We ran RPBE//r2SCAN+rVV10 on the reaction Si2H6(g) + H* → SiH3* + SiH4(g) (exchange with a surface group; the molecule's Si atom gives one of its own H atoms to the leaving group, and takes the surface's) at a surface Si atom at a step's edge on H-covered Si(001)-2×1 with unrebonded SB steps (4.73 nm² cell) (remark: not checked against measurements) and found that its adsorption energy before reaction (negative if bound) is 0.20 eV, its energy of the separated products relative to the separated reactants is 0.20 eV, its E_rxn with the gaseous product still adsorbed, relative to the separated reactants is 0.34 eV and its energy cost of desorbing the gaseous product from the surface is -0.14 eV.